[r2SCAN meta-GGA] orthorhombic MgKCl3: ratio of bulk to shear moduli (K/G) = 2.00, longitudinal sound velocity = 5.01 km/s, transverse elastic wave velocity v_t = 2.74 km/s, average speed of sound = 3.06 km/s, T_D = 315 K, minimum lattice contribution to the thermal conductivity = 0.70 W/(m·K)
[r2SCAN meta-GGA] MgCd3Se4O12 [P-1]: ratio of bulk to shear moduli (K/G) = 2.00, longitudinal sound velocity = 4.08 km/s, transverse elastic wave velocity v_t = 2.24 km/s, average speed of sound = 2.49 km/s, T_D = 303 K, minimum lattice contribution to the thermal conductivity = 0.79 W/(m·K)
[r²SCAN+U] Fe2Sr3TeO9 [P-3m1]: ratio of bulk to shear moduli (K/G) = 1.93, longitudinal sound velocity = 6.66 km/s, transverse elastic wave velocity v_t = 3.69 km/s, average speed of sound = 4.11 km/s, T_D = 528 K, minimum lattice contribution to the thermal conductivity = 1.5 W/(m·K)
[r2SCAN meta-GGA] GaPdAg2F6 [P-1]: ratio of bulk to shear moduli (K/G) = 3.50, longitudinal sound velocity = 3.90 km/s, transverse elastic wave velocity v_t = 1.78 km/s, average speed of sound = 2.00 km/s, T_D = 252 K, minimum lattice contribution to the thermal conductivity = 0.74 W/(m·K)
[r2SCAN meta-GGA] TaHfCN [R3m] (remark: metallic, and in good metals electrons carry most of the heat): ratio of bulk to shear moduli (K/G) = 1.61, longitudinal sound velocity = 6.24 km/s, transverse elastic wave velocity v_t = 3.64 km/s, average speed of sound = 4.04 km/s, T_D = 534 K, minimum lattice contribution to the thermal conductivity = 1.5 W/(m·K)
[r2SCAN meta-GGA] Ca3Au2 [R-3] (remark: metallic, and in good metals electrons carry most of the heat): ratio of bulk to shear moduli (K/G) = 2.59, longitudinal sound velocity = 3.19 km/s, transverse elastic wave velocity v_t = 1.61 km/s, average speed of sound = 1.81 km/s, T_D = 178 K, minimum lattice contribution to the thermal conductivity = 0.39 W/(m·K)
[r2SCAN meta-GGA] V4SiSe4S4 [F-43m]: ratio of bulk to shear moduli (K/G) = 1.35, longitudinal sound velocity = 4.97 km/s, transverse elastic wave velocity v_t = 3.03 km/s, average speed of sound = 3.35 km/s, T_D = 369 K, minimum lattice contribution to the thermal conductivity = 0.84 W/(m·K)
[r2SCAN meta-GGA] ordered Mn2Ga0.5Al0.5 [P-1] (remark: metallic, and in good metals electrons carry most of the heat): ratio of bulk to shear moduli (K/G) = 1.50, longitudinal sound velocity = 5.12 km/s, transverse elastic wave velocity v_t = 3.04 km/s, average speed of sound = 3.36 km/s, T_D = 412 K, minimum lattice contribution to the thermal conductivity = 1.1 W/(m·K)
[r2SCAN meta-GGA] MoNiPt6 [P4/mmm] (remark: metallic, and in good metals electrons carry most of the heat): ratio of bulk to shear moduli (K/G) = 2.59, longitudinal sound velocity = 4.57 km/s, transverse elastic wave velocity v_t = 2.31 km/s, average speed of sound = 2.59 km/s, T_D = 314 K, minimum lattice contribution to the thermal conductivity = 0.85 W/(m·K)
[r²SCAN+U] A-site-ordered perovskite Mn4Cu3YO12 [Im-3] (remark: metallic, and in good metals electrons carry most of the heat): ratio of bulk to shear moduli (K/G) = 2.04, longitudinal sound velocity = 7.79 km/s, transverse elastic wave velocity v_t = 4.24 km/s, average speed of sound = 4.73 km/s, T_D = 664 K, minimum lattice contribution to the thermal conductivity = 2.0 W/(m·K)
[r2SCAN meta-GGA] Pd5MgSrP2 [P4/mmm] (remark: metallic, and in good metals electrons carry most of the heat): ratio of bulk to shear moduli (K/G) = 2.36, longitudinal sound velocity = 4.99 km/s, transverse elastic wave velocity v_t = 2.60 km/s, average speed of sound = 2.90 km/s, T_D = 341 K, minimum lattice contribution to the thermal conductivity = 0.88 W/(m·K)
[r2SCAN meta-GGA] Zn2MgS3 [Imm2]: ratio of bulk to shear moduli (K/G) = 2.45, longitudinal sound velocity = 5.71 km/s, transverse elastic wave velocity v_t = 2.94 km/s, average speed of sound = 3.29 km/s, T_D = 357 K, minimum lattice contribution to the thermal conductivity = 0.86 W/(m·K)
[r2SCAN meta-GGA] AgCu2Sc [Fm-3m] (remark: metallic, and in good metals electrons carry most of the heat): ratio of bulk to shear moduli (K/G) = 4.35, longitudinal sound velocity = 4.41 km/s, transverse elastic wave velocity v_t = 1.85 km/s, average speed of sound = 2.09 km/s, T_D = 251 K, minimum lattice contribution to the thermal conductivity = 0.73 W/(m·K)
[r2SCAN meta-GGA] Y3ScPd12 [P4/mmm] (remark: metallic, and in good metals electrons carry most of the heat): ratio of bulk to shear moduli (K/G) = 2.43, longitudinal sound velocity = 4.74 km/s, transverse elastic wave velocity v_t = 2.44 km/s, average speed of sound = 2.73 km/s, T_D = 318 K, minimum lattice contribution to the thermal conductivity = 0.82 W/(m·K)
[r2SCAN meta-GGA] Sn2InRh2 [Pmmn] (remark: metallic, and in good metals electrons carry most of the heat): ratio of bulk to shear moduli (K/G) = 3.00, longitudinal sound velocity = 4.37 km/s, transverse elastic wave velocity v_t = 2.10 km/s, average speed of sound = 2.36 km/s, T_D = 261 K, minimum lattice contribution to the thermal conductivity = 0.66 W/(m·K)
[r2SCAN meta-GGA] HfRuSi [Ima2] (remark: metallic, and in good metals electrons carry most of the heat): ratio of bulk to shear moduli (K/G) = 1.78, longitudinal sound velocity = 5.84 km/s, transverse elastic wave velocity v_t = 3.31 km/s, average speed of sound = 3.68 km/s, T_D = 440 K, minimum lattice contribution to the thermal conductivity = 1.1 W/(m·K)
[r2SCAN meta-GGA] TiZrSc [P-3m1] (remark: metallic, and in good metals electrons carry most of the heat): ratio of bulk to shear moduli (K/G) = 2.03, longitudinal sound velocity = 5.41 km/s, transverse elastic wave velocity v_t = 2.95 km/s, average speed of sound = 3.29 km/s, T_D = 351 K, minimum lattice contribution to the thermal conductivity = 0.81 W/(m·K)
[r2SCAN meta-GGA] CaO2 [Immm]: ratio of bulk to shear moduli (K/G) = 2.42, longitudinal sound velocity = 7.09 km/s, transverse elastic wave velocity v_t = 3.66 km/s, average speed of sound = 4.10 km/s, T_D = 523 K, minimum lattice contribution to the thermal conductivity = 1.5 W/(m·K)
[r²SCAN+U] Ce2Te4O11 [C2/c]: ratio of bulk to shear moduli (K/G) = 1.54, longitudinal sound velocity = 3.96 km/s, transverse elastic wave velocity v_t = 2.34 km/s, average speed of sound = 2.59 km/s, T_D = 307 K, minimum lattice contribution to the thermal conductivity = 0.76 W/(m·K)
[r2SCAN meta-GGA] TiCr2S4 [C2/m]: ratio of bulk to shear moduli (K/G) = 1.51, longitudinal sound velocity = 6.40 km/s, transverse elastic wave velocity v_t = 3.80 km/s, average speed of sound = 4.20 km/s, T_D = 482 K, minimum lattice contribution to the thermal conductivity = 1.2 W/(m·K)
[r2SCAN meta-GGA] Sc3ZrGa12 [P4/mmm] (remark: metallic, and in good metals electrons carry most of the heat): ratio of bulk to shear moduli (K/G) = 2.39, longitudinal sound velocity = 4.58 km/s, transverse elastic wave velocity v_t = 2.38 km/s, average speed of sound = 2.66 km/s, T_D = 308 K, minimum lattice contribution to the thermal conductivity = 0.79 W/(m·K)
[r2SCAN meta-GGA] MgRuSi [Pnma] (remark: metallic, and in good metals electrons carry most of the heat): ratio of bulk to shear moduli (K/G) = 2.29, longitudinal sound velocity = 6.43 km/s, transverse elastic wave velocity v_t = 3.38 km/s, average speed of sound = 3.78 km/s, T_D = 453 K, minimum lattice contribution to the thermal conductivity = 1.2 W/(m·K)
[r2SCAN meta-GGA] NbTiGe2As2 [P4mm] (remark: metallic, and in good metals electrons carry most of the heat): ratio of bulk to shear moduli (K/G) = 1.57, longitudinal sound velocity = 5.90 km/s, transverse elastic wave velocity v_t = 3.47 km/s, average speed of sound = 3.84 km/s, T_D = 447 K, minimum lattice contribution to the thermal conductivity = 1.1 W/(m·K)
[r²SCAN+rVV10] C13H11CuN3O5S [P1]: ratio of bulk to shear moduli (K/G) = 2.42, longitudinal sound velocity = 3.31 km/s, transverse elastic wave velocity v_t = 1.71 km/s, average speed of sound = 1.91 km/s, T_D = 261 K, minimum lattice contribution to the thermal conductivity = 0.79 W/(m·K)